We ran r2SCAN on Be2Ni (space group Fd-3m) and found that its E_f is -0.30 eV/atom. When β-VLi3O4 is calculated with r2SCAN, the theoretical density is 2.69 g cm⁻³, the decomposition energy ΔE_d (compound minus competing phases) is -154 meV atom⁻¹ and the atomization energy per atom is 5.15 eV/atom.